Computed values

Formula  Space group  System  Theory  Remark  Result
ferroelectric o-phase (Pca21) Hf₀.₅Zr₀.₅O₂ (001) layer between two grounded Ti-terminated TiN (111) contacts  -  8 cation planes thick, ordered alloy, rock-salt TiN strained to fit the film, abrupt single-domain model, polarization counted from cubic fluorite, polarized from bottom to top, with one O vacancy between cation planes 3 and 4 from the bottom, on a site that is fourfold in the bulk, one per 79 Å², neutral cell, planes counted from the interface that the polarization points away from  r2SCAN+rVV10  not checked against measurements; the film became distorted at an interface  defect-induced band shift relative to the Fermi level in cation plane 7 0.00 eV; defect-induced band shift relative to the Fermi level in cation plane 8 0.00 eV
NH₂/H-terminated AlN(101̄0) (one NH₂ on each surface Al, one H on each surface N)  -  band of the symmetric N-H stretch of NH2 bonded to Al (one mode per cell) at the reacting site after the step N-H* + Hf(NEtMe)4 → N-Hf(NEtMe)3* + HNEtMe, 0.9 nm² cell  DFT (PBEsol)  not checked against measurements; the product may have lower forms  infrared intensity (per cell, field normal to the surface) 7.0 km/mol
cobalt monosilicide  P2₁3  Si randomly substituted for Co, 12.0 per 100 lattice sites, or 24% of the Co sites  DFT (PBEsol)  the lattice partly rebuilt itself on relaxing; a cell changed shape, which a film might not allow; not fully relaxed  density of states at the Fermi level 0.41 states/(eV atom)
gas-phase electron-impact dissociative ionization e + MoOBr₂ → MoOBr⁺ + Br + 2e  -  -  r2SCAN-D4//ωB97X-D3(BJ)  not checked against measurements  thermochemical threshold energy at 0 K 12.11 eV
insertion reaction WBr₅ + SiH₂ → W(SiH₂Br)Br₄ in the gas phase  -  -  ωB97X-D3(BJ)  the bond is only partly broken in the product  reaction entropy at 298 K and 1 bar -167.3 J/(mol K); zero-point contribution to the reaction enthalpy 17.7 kJ/mol
tetragonal P42/nmc Hf₀.₅Zr₀.₅O₂ with Si substituting 12.5% of the cations  -  stress-free, one quasi-random Hf14Zr14Si4O64 cell  r2SCAN meta-GGA  not checked against measurements; the tetragonal cell is distorted, and is tetragonal only on average; the cell is held, and may deform if free  mean optical permittivity 4.65
non-crystalline InGaZnO₄  -  In atom (bonded to 5 O; to 6 O without the defect; 3.88 Å from the defect) at interstitial H (charge -1; as H on metal; nearest metals Zn at 1.7 Å, Ga at 1.7 Å, Ga at 3.1 Å, In at 3.4 Å and In at 3.4 Å)  LAK on r2SCAN geometries  such values missed their lab check, which had only other elements; a learned potential made the glass; usually not the lowest form at this charge; includes a lasting rearrangement of the glass  quadrupole coupling C_Q of ¹¹⁵In -321 MHz
α-In₂Se₃-type Ga₂S₃ monolayer  -  in a form that is polar, but stacked as AbBaC, on the polar form's lattice  r2SCAN meta-GGA  not checked against measurements  energy relative to the polar form 5.07 meV per 5-atom cell
cyclo[C(CCH₂)CCHCHCH]_ads → cyclo[C(CCH)CCHCHCH]_ads + H_ads at the Ni/Si-terminated NiSi(111) surface  -  -  r2SCAN+rVV10//rev-vdW-DF2  the same calculation in rev-vdW-DF2 missed its lab check  activation barrier from the adsorbed reactant 1.22 eV
clean (111) surface of copper  -  surface Cu atom (bonded to 9 Cu, and to Cl of the adsorbate; 0.1 Å above the adsorbate-free surface's top heavy atom) beside intact adsorbed AsCl3, coverage 1.14 per nm²  RPBE ΔSCF on r2SCAN+rVV10 geometries  its lab check passed, but had no case like this; at best metastable, as a reacted form is lower  core-level Cu 2p3/2 binding energy (from the Fermi level, calibrated to one measured line) 932.60 eV; core-level Cu 2p3/2 binding-energy shift (relative to the substrate's own line) -0.21 eV
gas-phase ion-pair dissociation e⁻ + CoCl(NH₂) → Co(NH₂)⁺ + Cl⁻ + e⁻  -  -  ωB97M-V//ωB97X-D3(BJ)  not checked against measurements  thermochemical threshold energy at 0 K 8.18 eV
Pt in place of one Mo atom 5.2 Å below the Mo(111) surface  -  -  BEEF-vdW on rescaled rev-vdW-DF2 geometries  the same calculation in rev-vdW-DF2 missed its lab check on pure metals  substitution energy (Pt taken from solid Pt, Mo returned to solid Mo) 0.56 eV